FeGe8La4Rh2Ru (#8)
functional: DFT (r2SCAN)
mean interatomic distance between iron and its 4 nearest neighbouring atoms: 2.373 Å
mean interatomic distance between ruthenium and its 4 nearest neighbouring atoms: 2.472 Å

C4Ca2Fe3Mn (#5)
functional: DFT-PBEsol
mean interatomic distance between iron and its 4 nearest neighbouring atoms: 1.916 Å
mean interatomic distance between manganese and its 4 nearest neighbouring atoms: 1.898 Å

AlC8Co2FeMn4 (#5)
functional: DFT-PBEsol
mean interatomic distance between iron and its 4 nearest neighbouring atoms: 1.829 Å
mean interatomic distance between aluminum and its 4 nearest neighbouring atoms: 2.004 Å